DFT results

[DFT (r2SCAN)] Na3Au2Pb (Fmm2, no. 42): energy of the cheapest swap of two unlike atoms = 0.47 eV
[DFT (r2SCAN)] Pd5SnSi (P4/mmm, no. 123): energy of the cheapest swap of two unlike atoms = 2.05 eV
[r²SCAN+rVV10] KCuTe (P63/mmc, no. 194) (remark: another defect is cheaper): energy of the cheapest swap of two unlike atoms = 2.55 eV
[DFT (r2SCAN)] V6MnGa (Pm-3, no. 200): energy of the cheapest swap of two unlike atoms = 0.06 eV